Simulation summary

According to r²SCAN on r²SCAN+rVV10 geometries, a free-standing (010) film of 6 cation layers cut from polar orthorhombic (Pca21) ZrO2 (polar axis c, 2×1 cell, bare, doped with 2 La for Zr and 1 O vacancy per 54 Å² cell, dopants in the outermost cation layer) (remark: the same calculation in r2SCAN+rVV10 missed its lab check; includes a lasting rearrangement of the host; the doped film is only metastable with the dopants in the middle) has an E_seg vs. slab center (negative favors segregation) of -0.575 eV per La.
At the rev-vdW-DF2 level, the reaction 8/3 Ni2Al3(s) + NiCp(NO)(g) → 1/3 Al2O3(s) + 19/3 NiAl(s) + AlN(s) + 15/4 C(s) + 5/4 CH4(g) (remark: this method missed its lab check, putting depositions too far uphill) shows a reaction energy without zero-point or thermal corrections of -10.68 eV, a Gibbs free energy change at 200 °C for gaseous reactants and products each at 1 bar of -10.54 eV, a Gibbs free energy change at 300 °C for gaseous reactants and products each at 1 bar of -10.51 eV and a Gibbs free energy change at 400 °C for gaseous reactants and products each at 1 bar of -10.47 eV.
According to LAK on r²SCAN geometries, an O atom (bonded to 2 In and 1 Ga; to 3 In and 1 Ga without the defect; 3.09 Å from the defect) at an O vacancy (charge +2; the missing O was bonded to 1 In and 2 Ga; nearest metals Ga at 1.8 Å, Ga at 2.3 Å, In at 2.5 Å, In at 3.1 Å and In at 3.4 Å) in amorphous In-Ga oxide (In:Ga = 1:1) (remark: such values missed their lab check; a learned potential made the glass) has an oxygen-17 quadrupolar coupling C_Q of 4.41 MHz.
At the r²SCAN level, an In atom (with a share of the trapped electrons; neighbours O at 2.06, 2.14 and 2.16 Å; nearest metal Ga at 2.66 Å; 1.77 Å from the defect) at an O vacancy with one H 2.3 Å away (charge -1; as H on metal; the missing O was bonded to 1 In, 1 Ga and 1 Zn; the metals nearest to the vacant site are Ga at 1.6 Å, In at 1.8 Å, Zn at 2.6 Å, Zn at 2.9 Å and Ga at 3.4 Å) in a-In–Ga–Zn–O with cation ratio In:Ga:Zn = 2:1:1 (remark: such values missed their lab check, which had only other elements; a learned potential made the glass; metals trap two of the electrons, and in HSE06 such forms are almost never as stable as charge +1) shows a ¹¹⁵In quadrupolar coupling constant C_Q of -188 MHz and a quadrupolar asymmetry parameter ηQ of 0.65.
According to r²SCAN+rVV10//rev-vdW-DF2, the reaction SiClF3* → SiF3* + Cl* on Si-terminated tetragonal WSi2(112) precovered with 9.6 F per nm² (1.24 nm² cell) (remark: the same calculation in rev-vdW-DF2 missed its lab check on clean surfaces' barriers; the surface itself rearranges; the barrier may be too high, as the path starts above the reactants' lowest state; the layer rearranges into a higher form than its reference, and a lower one may exist; may include a further rebuilding of the surface) has an Ea from the adsorbed reactant of 2.30 eV.
According to harmonic transition-state theory on RPBE//rev-vdW-DF2, the reaction Zr(CH3O)(MeCp)(CH3)* → Zr(MeCp)(CH3)* + CH3O* on Si-terminated ZrSi2(021) (axes c < a < b) has a log10(kf/s⁻¹) at 200 °C of 7.9, a log10(kf/s⁻¹) at 300 °C of 8.8, a log10(kf/s⁻¹) at 400 °C of 9.4 and a common logarithm of the rate constant of the back reaction in s⁻¹ per site, at 300 °C and unit coverages of 5.3.
According to r²SCAN, a N-on-O substitution (NO) in bixbyite Y₂O₃ (charge +2, C1 symmetry, local vibrational mode: the only one, mainly a stretch of O-N) (remark: its lab check passed, but had no case like this) has a harmonic vibrational frequency of 1015 1/cm, a harmonic vibrational frequency with the defect's ¹⁴N replaced by ¹⁵N of 996 1/cm and a harmonic vibrational frequency with ¹⁸O substituted for ¹⁶O at an O site 1.39 Å from the defect N atom of 989 1/cm.
According to r²SCAN with HSE06 band edges, Mn on Ta's site in ferroelectric LiTaO3 (R3c) (remark: such peaks were too low in GaN; this method missed its lab check on levels) has a photoluminescence peak energy for radiative recombination of a valence-band hole with the defect in charge state -2 of 2.24 eV.
According to r²SCAN+rVV10, the band of the O-H stretch of hydrogen-bonded OH bonded to Si (the higher in wavenumber of 2 such; one mode per cell) at the reacting site before the step Ge-O-H* + Hf(NMe2)4 → Ge-O-Hf(NMe2)3* + HNMe2 (earlier: GeCl4 binds at O-H and loses Cl as HCl, then H2O replaces the grafted group's Cl with OH, releasing HCl (three times)) on Q³ α-cristobalite SiO₂(101) surface (4.9 SiOH nm⁻²) (1.6 nm² per periodic cell) (remark: not checked against measurements) has a surface-normal component of the infrared intensity per cell of 160 km/mol.
At the TASK on r²SCAN geometries level, AlAs (F-43m) with Be on 1.56% of the Al sites (3.4×10²⁰ cm⁻³) (periodic array of neutral dopants, at the undoped r2SCAN lattice, no spin-orbit coupling) (remark: not checked against measurements) shows a ratio of free-hole concentration to dopant concentration of 1.
At the GGA-PBEsol level, diffusion of the pair of substitutional S and a vacancy on Si sites along the coincidence interface of tetragonal WSi2(110) with Ta-terminated WC-type TaN(0001) (periodic interface cell with 4:9 surface cells, 0.2° between the lattices, TaN strain 3.1% × 2.3%) (remark: the same calculation in r2SCAN missed its lab check; an idealized interface) shows a segregation energy referenced to the identical defect in bulk WSi₂ (negative values favor segregation) of -1.89 eV.
According to HISS, C on O's site next to a vacancy of O in β-Ga2O3 (C2/m) (on the O site with 3 Ga neighbours at a mean 1.91 Å and the O site with 4 Ga neighbours at a mean 2.01 Å, net spin 0 μB at charge +2 and 1 μB at charge +1, in a metastable form at charge +2) (remark: one charge is never the lowest (negative U)) has a generalized coordinate change ΔQ, charge states +2/+1 of 1.95 amu^½ Å and a maximum displacement of any atom between the q = +2 and q = +1 geometries of 0.11 Å.
According to rev-vdW-DF2, the reaction Ni(dmap)2* + H* → Ni(dmap)* + Hdmap* on Ni/Si-terminated NiSi(111) precovered with 2.6 H per nm² (1.54 nm² cell, Hdmap: 1-dimethylamino-2-propanol, dmap: 1-dimethylamino-2-propoxide) (remark: this method missed its lab check on clean surfaces' barriers; the layer rearranges into a higher form than its reference, and a lower one may exist; the barrier may be far too high, as the path may not begin at the reactant's lowest pose; the barrier may be too low, as DFT didn't follow the whole path) has an activation barrier with respect to the separately adsorbed reactants of 2.44 eV.
At the LC-ωPBE-D3(BJ)/SMD//B3LYP-D4 with no outer waters level, the aqueous conversion of [Ce(C5H7O2)2(H2O)4]⁺ (square antiprismatic, doublet, ligand bound by 4 carbonyl O) to [Ce(C5H7O2)2(H2O)3]⁺ (capped octahedral, doublet, ligand bound by 4 carbonyl O) (balanced by liquid water; ligand, in any protonation state: acetylacetonate) (remark: not checked against measurements) shows a standard free energy change ΔG° at 25 °C of 2.1 kJ mol⁻¹.
According to r²SCAN, K migration by the interstitial mechanism in 3C-SiC (F-43m) (path: the lowest for long-range travel, charge +1) (remark: a change of spin could lower the barrier; not checked against measurements) has a ΔP_min, lowest principal value of the transition-state elastic dipole tensor less the orientational average of the ground-state one (P > 0 for expansion) of -5.9 eV, a second-largest eigenvalue of the migration dipole tensor P_sad − ⟨Pgs⟩, ground state averaged over its orientations, positive sign for dilation of 2.1 eV and a largest principal value of the saddle-point elastic dipole tensor relative to the orientationally averaged ground-state dipole tensor (positive for lattice expansion) of 17.1 eV.
At the rev-vdW-DF2 level, CH₃CH₂OH(ads) → CH₃CH₂O(ads) + H(ads) on MeCp-covered Ru(0001) (1.9 MeCp/nm²) (slab cell with a surface area of 1.59 nm²) shows an O-H bond length in the transition state (breaking bond) of 1.41 Å, a modulus of the imaginary harmonic frequency of the transition structure on a rigid slab of 1138 1/cm, a Q_ads^TS (Bader, net) of -0.40 e and a change in forward activation energy on including zero-point energy of -0.23 eV.